CuZr2Si2 (C2/m), (31-1) surface plane by r²SCAN+rVV10 => specific surface energy 2.2 J m-2
NbMn2S6 (C2/m), (001) surface plane by DFT-r2SCAN => WF 5.5 eV